- H6LiNa2Rh (Fm-3m), neutral Li vacancy defect, 40 atoms per supercell: WC total magnetization of the cell 1 μ_B, maximum spin magnetic moment on a single atom 0.067 μ_B
- SrMnAsO6 (P312), neutral O vacancy, 27-atom cell, from the pure elements: HSE (remark: doubtful: it includes the strain energy of another functional's geometry) formation energy E_f -2.32 eV
- ordered Ga0.75Al0.25P0.75As0.25 (Pmm2), substitutional Te impurity at the P site (site 3 of 6), substitution level 1/12: r²SCAN ΔE_sub 1.72 eV
- AsCa2GaGe (P21/m), (010) facet, thickness t = 8.3 Å: HSE electron affinity χ 3.54 eV